Calculated properties

formula	symmetry	theory	energy of mixing ΔE_mix (reference states: GeGaBiSe and GeGaBiS, both in space group P3m1) [meV per atom]
Bi4 Ga4 Ge4 S1 Se3	P3m1	r2SCAN+D3(BJ)	-0.684
Bi2 Ga2 Ge2 S1 Se1	Pm	HSE06+D3	-0.970